Simulation summary

We ran r2SCAN meta-GGA on niobium tin carbide MAX phase and found that its elastic compliance sum S11 + S12 at 0 K is 4.52 1/TPa, its 0 K compliance matrix element S13 is -2.27 1/TPa and its 0 K compliance matrix element S33 is 6.06 1/TPa.
When high-temperature barium germanate is calculated with r2SCAN meta-GGA, the 0 K compliance matrix element S11 is 14.6 1/TPa, the 0 K compliance matrix element S22 is 14.9 1/TPa, the 0 K compliance matrix element S33 is 15.6 1/TPa, the 0 K compliance matrix element S12 is -6.00 1/TPa, the 0 K compliance matrix element S13 is -3.31 1/TPa and the 0 K compliance matrix element S23 is -3.96 1/TPa.
We ran r2SCAN meta-GGA on Mn3B4 (Immm) and found that its 0 K compliance matrix element S11 is 2.07 1/TPa, its 0 K compliance matrix element S22 is 3.19 1/TPa, its 0 K compliance matrix element S33 is 2.13 1/TPa, its 0 K compliance matrix element S12 is -0.63 1/TPa, its 0 K compliance matrix element S13 is -0.29 1/TPa and its 0 K compliance matrix element S23 is -0.54 1/TPa.
We ran r2SCAN meta-GGA on ordered Mg0.25Zn0.75Se (I-42m) and found that its elastic compliance sum S11 + S12 at 0 K is 14.4 1/TPa, its 0 K compliance matrix element S13 is -8.80 1/TPa and its 0 K compliance matrix element S33 is 23.2 1/TPa.
We ran r2SCAN meta-GGA on Zr3AlC2 MAX phase and found that its elastic compliance sum S11 + S12 at 0 K is 2.81 1/TPa, its 0 K compliance matrix element S13 is -0.76 1/TPa and its 0 K compliance matrix element S33 is 4.23 1/TPa.
When β-V3S is calculated with r2SCAN meta-GGA, the elastic compliance sum S11 + S12 at 0 K is 3.00 1/TPa, the 0 K compliance matrix element S13 is -1.30 1/TPa and the 0 K compliance matrix element S33 is 4.00 1/TPa.
When wurtzite ZnSe (P63mc) is calculated with r2SCAN meta-GGA, the elastic compliance sum S11 + S12 at 0 K is 7.51 1/TPa, the 0 K compliance matrix element S13 is -2.15 1/TPa and the 0 K compliance matrix element S33 is 9.22 1/TPa.
When the zirconium oxide Zr3O (R32) is calculated with r2SCAN meta-GGA, the elastic compliance sum S11 + S12 at 0 K is 3.91 1/TPa, the 0 K compliance matrix element S13 is -1.47 1/TPa and the 0 K compliance matrix element S33 is 5.33 1/TPa.
We ran r2SCAN meta-GGA on ZnSeO3 (zinc selenite) (Pbca) and found that its 0 K compliance matrix element S11 is 14.3 1/TPa, its 0 K compliance matrix element S22 is 10.4 1/TPa, its 0 K compliance matrix element S33 is 23.3 1/TPa, its 0 K compliance matrix element S12 is -6.59 1/TPa, its 0 K compliance matrix element S13 is -1.18 1/TPa and its 0 K compliance matrix element S23 is -4.89 1/TPa.
When the Ce-Rh-In compound Ce2RhIn8 (P4/mmm) is calculated with r2SCAN meta-GGA, the elastic compliance sum S11 + S12 at 0 K is 7.71 1/TPa, the 0 K compliance matrix element S13 is -2.66 1/TPa and the 0 K compliance matrix element S33 is 10.5 1/TPa.
We ran r2SCAN+rVV10 on ordered Sn0.125Ge0.875Te (R3m) and found that its elastic compliance sum S11 + S12 at 0 K is 11.0 1/TPa, its 0 K compliance matrix element S13 is -5.89 1/TPa and its 0 K compliance matrix element S33 is 30.9 1/TPa.
We ran r2SCAN+rVV10 on wurtzite magnesium telluride (P6_3mc) and found that its elastic compliance sum S11 + S12 at 0 K is 15.2 1/TPa, its 0 K compliance matrix element S13 is -6.40 1/TPa and its 0 K compliance matrix element S33 is 21.5 1/TPa.
We ran r2SCAN meta-GGA on C40 niobium digermanide and found that its elastic compliance sum S11 + S12 at 0 K is 3.06 1/TPa, its 0 K compliance matrix element S13 is -0.57 1/TPa and its 0 K compliance matrix element S33 is 2.78 1/TPa.
We ran r2SCAN meta-GGA on Y2Ge2O7 (P43212) and found that its elastic compliance sum S11 + S12 at 0 K is 3.32 1/TPa, its 0 K compliance matrix element S13 is -0.99 1/TPa and its 0 K compliance matrix element S33 is 4.25 1/TPa.
When Zn5Se4S (R3m) is calculated with r2SCAN meta-GGA, the elastic compliance sum S11 + S12 at 0 K is 7.28 1/TPa, the 0 K compliance matrix element S13 is -2.24 1/TPa and the 0 K compliance matrix element S33 is 9.45 1/TPa.
We ran r2SCAN meta-GGA on kotulskite (palladium monotelluride) (P6_3/mmc) and found that its elastic compliance sum S11 + S12 at 0 K is 6.40 1/TPa, its 0 K compliance matrix element S13 is -3.40 1/TPa and its 0 K compliance matrix element S33 is 10.5 1/TPa.